Computed values

With LDA, we obtain for chalcopyrite MgGeP2 a cell volume per atom of 21.4 A^3/atom.
With HSE06, we obtain for MgMnTi2O6 [No. 146] a calculated band-gap energy of 3.39 eV.
Calculations on Mg2TeO5 [C2/c] with derived from diffusion Monte Carlo on cohesion (with LDA's fixed nodes) and from the RPA on formation and cohesion (on r2SCAN's orbitals) yield a cohesive-energy deficit in the random-phase approximation (RPA) of 0.05 eV per atom.
Calculations on chalcopyrite ZnSiAs2 with HSE06+D3 yield a magnetic moment per atom of 0.00 μB per atom.